First-principles data

Formula & Symmetry & Method & Result \\
\hline
CaAgIn3 & P21/m & r2SCAN & interband part of Im ε(ω) at a photon energy of 0.5 eV 70; interband part of Im ε(ω) at a photon energy of 0.75 eV 44; interband part of Im ε(ω) at a photon energy of 1 eV 35; interband part of Im ε(ω) at a photon energy of 1.25 eV 40; interband part of Im ε(ω) at a photon energy of 1.5 eV 39; interband part of Im ε(ω) at a photon energy of 2 eV 27 \\
RuLa2B10 & #55 & r2SCAN & interband part of Im ε(ω) at a photon energy of 0.5 eV 3.8; interband part of Im ε(ω) at a photon energy of 0.75 eV 5.1; interband part of Im ε(ω) at a photon energy of 1 eV 12; interband part of Im ε(ω) at a photon energy of 1.25 eV 19; interband part of Im ε(ω) at a photon energy of 1.5 eV 15; interband part of Im ε(ω) at a photon energy of 2 eV 12 \\
Pt3Rh3Ru2 & #71 & r2SCAN & interband part of Im ε(ω) at a photon energy of 0.5 eV 275; interband part of Im ε(ω) at a photon energy of 0.75 eV 162; interband part of Im ε(ω) at a photon energy of 1 eV 79; interband part of Im ε(ω) at a photon energy of 1.25 eV 54; interband part of Im ε(ω) at a photon energy of 1.5 eV 41; interband part of Im ε(ω) at a photon energy of 2 eV 30 \\
Al2Ag4MgSr & #166 & r2SCAN & interband part of Im ε(ω) at a photon energy of 3 eV 10; interband part of Im ε(ω) at a photon energy of 5 eV 2.8 \\